Computed values

## V3Pd6ZnCd2 (space group Cmmm)
GGA-PBEsol results
magnetic moment per atom: 0.00 μB per atom

## RbMoSO6 (space group P312)
GGA-PBEsol results
magnetic moment per atom: 0.03 μB per atom

## CoPtGe (space group F-43m), on the lattice of RhPtGe
r²SCAN results
remark: doubtful
magnetic moment per atom: 0.35 μB per atom

## lanthanum orthoferrite (space group Imma)
HSE results
magnetic moment per atom: 1.00 μB per atom
measured: LaFeO3 (orthorhombic perovskite, Pnma): saturation moment per atom = 0.0088 μB (single crystal, in a saturating field, weak ferromagnetic moment of canted antiferromagnet, bulk)

## VSnPtSe6 (space group Cm)
HSE06+D3(BJ) results
magnetic moment per atom: 0.21 μB per atom

## CaFe2Al3 (space group P4/mmm)
DFT-LDA results
magnetic moment per atom: 0.43 μB per atom

## Ni2Fe3 (space group Immm)
HSE results
remark: doubtful: it relaxed to a cell whose proportions differ from the given one's by over 8%
magnetic moment per atom: 2.14 μB per atom
measured: Fe0.6Ni0.4 (alloy, Fm-3m): saturation moment per atom = 1.82 μB

## TiMnTe4 (space group P-3m1), at 1.5 GPa
rVV10 results
magnetic moment per atom: 0.46 μB per atom